Simulation summary

DFT-r2SCAN gives tetragonal EuRu2As2 (#139) a Bader volume averaged over Eu sites of 19.4 Å³, a Bader volume averaged over Ru sites of 17.9 Å³ and a Bader volume averaged over As sites of 19.4 Å³.

DFT-r2SCAN gives monoclinic Y3Au3Ga8 (#12) a Bader volume averaged over Y sites of 15.9 Å³, a Bader volume averaged over Au sites of 25.2 Å³ and a Bader volume averaged over Ga sites of 17.8 Å³.

r2SCAN+rVV10 predicts that rhombohedral KNa2SbBr6 (#146) has a Bader volume averaged over K sites of 21.9 Å³, a Bader volume averaged over Na sites of 9.6 Å³, a Bader volume averaged over Sb sites of 21.0 Å³ and a Bader volume averaged over Br sites of 42.4 Å³.

r2SCAN+rVV10 gives monoclinic TlPb5Cl11 (#12) a Bader volume averaged over Tl sites of 34.3 Å³, a Bader volume averaged over Pb sites of 23.6 Å³ and a Bader volume averaged over Cl sites of 30.5 Å³.

DFT-r2SCAN predicts that Ni5CuGe2 (Pbam) has a Bader volume averaged over Ni sites of 10.8 Å³, a Bader volume averaged over Cu sites of 10.6 Å³ and a Bader volume averaged over Ge sites of 12.6 Å³.

DFT-r2SCAN gives Rb6Te2O9 (C2/c) a Bader volume averaged over Rb sites of 26.4 Å³, a Bader volume averaged over Te sites of 12.3 Å³ and a Bader volume averaged over O sites of 18.9 Å³.

DFT-r2SCAN gives hexagonal Y6NiIn2 (#189) a Bader volume averaged over Y sites of 21.3 Å³, a Bader volume averaged over Ni sites of 35.2 Å³ and a Bader volume averaged over In sites of 43.5 Å³.

r2SCAN+U predicts that monoclinic AgCdPuO5 (#15) has a Bader volume averaged over Ag sites of 19.6 Å³, a Bader volume averaged over Cd sites of 18.0 Å³, a Bader volume averaged over Pu sites of 13.3 Å³ and a Bader volume averaged over O sites of 14.6 Å³.

DFT-r2SCAN predicts that Gd3Pt2Si4 (C2/m) has a Bader volume averaged over Gd sites of 17.3 Å³, a Bader volume averaged over Pt sites of 27.4 Å³ and a Bader volume averaged over Si sites of 18.6 Å³.

DFT-r2SCAN predicts that orthorhombic Ir8PdZnB6 (#47) has a Bader volume averaged over Ir sites of 15.5 Å³, a Bader volume averaged over Pd sites of 14.8 Å³, a Bader volume averaged over Zn sites of 10.9 Å³ and a Bader volume averaged over B sites of 6.0 Å³.

r2SCAN+U predicts that monoclinic cobalt(II) pyrophosphate (Co2P2O7) (#15) has a Bader volume averaged over Co sites of 10.3 Å³, a Bader volume averaged over P sites of 2.7 Å³ and a Bader volume averaged over O sites of 14.0 Å³.

r2SCAN+rVV10 gives monoclinic C7H5FO3 (#14) a Bader volume averaged over C sites of 9.2 Å³, a Bader volume averaged over H sites of 4.3 Å³, a Bader volume averaged over O sites of 15.5 Å³ and a Bader volume averaged over F sites of 14.1 Å³.

r2SCAN+rVV10 gives orthorhombic antimony(III) chloride (SbCl3) (#62) a Bader volume averaged over Sb sites of 21.8 Å³ and a Bader volume averaged over Cl sites of 30.2 Å³.

DFT-r2SCAN predicts that tetragonal La5Ru2Au (#140) has a Bader volume averaged over La sites of 25.7 Å³, a Bader volume averaged over Ru sites of 27.0 Å³ and a Bader volume averaged over Au sites of 37.7 Å³.

r2SCAN+U gives monoclinic Sr6Mn2RuO12 (#12) a Bader volume averaged over Sr sites of 16.2 Å³, a Bader volume averaged over Mn sites of 6.9 Å³, a Bader volume averaged over Ru sites of 9.4 Å³ and a Bader volume averaged over O sites of 13.4 Å³.

DFT-r2SCAN gives La2Pt3CuAs4 (P-4m2) a Bader volume averaged over La sites of 21.3 Å³, a Bader volume averaged over Pt sites of 21.7 Å³, a Bader volume averaged over Cu sites of 14.2 Å³ and a Bader volume averaged over As sites of 18.4 Å³.

DFT-r2SCAN predicts that tetragonal WNi14Ga (#123) has a Bader volume averaged over W sites of 13.2 Å³, a Bader volume averaged over Ni sites of 10.8 Å³ and a Bader volume averaged over Ga sites of 10.8 Å³.

r2SCAN+rVV10 gives tetragonal Ba2La4Sb3N2 (#139) a Bader volume averaged over Ba sites of 30.5 Å³, a Bader volume averaged over La sites of 23.2 Å³, a Bader volume averaged over Sb sites of 49.8 Å³ and a Bader volume averaged over N sites of 18.9 Å³.

DFT-r2SCAN predicts that rhombohedral CaScMg2Au4 (#166) has a Bader volume averaged over Ca sites of 12.6 Å³, a Bader volume averaged over Sc sites of 10.6 Å³, a Bader volume averaged over Mg sites of 6.4 Å³ and a Bader volume averaged over Au sites of 30.1 Å³.

DFT-r2SCAN predicts that tetragonal AlZrSbO6 (#102) has a Bader volume averaged over Al sites of 3.3 Å³, a Bader volume averaged over Zr sites of 9.9 Å³, a Bader volume averaged over Sb sites of 8.9 Å³ and a Bader volume averaged over O sites of 13.0 Å³.

DFT-r2SCAN gives triclinic RbPd(SO4)2 (#2) a Bader volume averaged over Rb sites of 25.5 Å³, a Bader volume averaged over Pd sites of 17.8 Å³, a Bader volume averaged over S sites of 3.7 Å³ and a Bader volume averaged over O sites of 15.7 Å³.

r2SCAN+rVV10 predicts that monoclinic RbLuGeSe3 (#11) has a Bader volume averaged over Rb sites of 28.0 Å³, a Bader volume averaged over Lu sites of 14.3 Å³, a Bader volume averaged over Ge sites of 19.2 Å³ and a Bader volume averaged over Se sites of 36.4 Å³.

DFT-r2SCAN predicts that tetragonal MgNi7P2 (#139) has a Bader volume averaged over Mg sites of 4.9 Å³, a Bader volume averaged over Ni sites of 12.3 Å³ and a Bader volume averaged over P sites of 12.8 Å³.

DFT-r2SCAN predicts that tetragonal Ti3Rh4Zn (#123) has a Bader volume averaged over Ti sites of 9.2 Å³, a Bader volume averaged over Rh sites of 18.8 Å³ and a Bader volume averaged over Zn sites of 11.7 Å³.

DFT-r2SCAN gives orthorhombic La3Mg4Ge4 (#71) a Bader volume averaged over La sites of 24.3 Å³, a Bader volume averaged over Mg sites of 7.6 Å³ and a Bader volume averaged over Ge sites of 40.0 Å³.

r2SCAN+rVV10 gives YTe2S (Cmcm) a Bader volume averaged over Y sites of 15.7 Å³, a Bader volume averaged over Te sites of 31.0 Å³ and a Bader volume averaged over S sites of 29.2 Å³.

r2SCAN+rVV10 gives triclinic C6H14Cl5MoN2O2 (#2) a Bader volume averaged over N sites of 11.0 Å³, a Bader volume averaged over H sites of 5.9 Å³, a Bader volume averaged over Mo sites of 11.1 Å³, a Bader volume averaged over C sites of 8.7 Å³, a Bader volume averaged over O sites of 15.5 Å³ and a Bader volume averaged over Cl sites of 29.8 Å³.

DFT-r2SCAN gives CaNiIO6 (P312) a Bader volume averaged over Ca sites of 12.3 Å³, a Bader volume averaged over Ni sites of 7.5 Å³, a Bader volume averaged over I sites of 8.5 Å³ and a Bader volume averaged over O sites of 13.8 Å³.

DFT-r2SCAN gives Mn2CrGe (F-43m) a Bader volume averaged over Mn sites of 13.2 Å³, a Bader volume averaged over Cr sites of 12.7 Å³ and a Bader volume averaged over Ge sites of 19.4 Å³.

DFT-r2SCAN predicts that monoclinic YGaGe (#9) has a Bader volume averaged over Y sites of 16.7 Å³, a Bader volume averaged over Ga sites of 20.6 Å³ and a Bader volume averaged over Ge sites of 25.0 Å³.

DFT-r2SCAN gives Rh5Pt (Amm2) a Bader volume averaged over Rh sites of 13.7 Å³ and a Bader volume averaged over Pt sites of 15.6 Å³.

r2SCAN+rVV10 predicts that Zr3SeCl7 (P3m1) has a Bader volume averaged over Zr sites of 13.7 Å³, a Bader volume averaged over Se sites of 32.1 Å³ and a Bader volume averaged over Cl sites of 29.5 Å³.